Calculated properties

According to r²SCAN, an O atom (bonded to 1 In, 1 Ga and 1 Zn; 3.46 Å from the defect) at an O vacancy holding one H (charge +1; as H on metal; the missing O was bonded to 2 In and 1 Zn; nearest metals Zn at 1.9 Å, In at 2.1 Å, In at 2.3 Å, Ga at 3.2 Å and Ga at 3.3 Å) in amorphous InGaZnO₄ quenched at 270 K/ps (remark: such values missed their lab check; a learned potential made the glass) has a ¹⁷O C_Q of 4.46 MHz and an electric field gradient asymmetry parameter of 0.04.